Computed values

| formula | symmetry | method | remark | ΔH_mix relative to Ba₃SrTaNbO₉ (P3m1) and Ca₃SrTaNbO₉ (P3m1) [meV per atom] |
|---|---|---|---|---|
| BaCa₂SrTaNbO₉ | P3m1 | PBEsol | doubtful: the cell and its end members may not have kept one structure | 3.525 |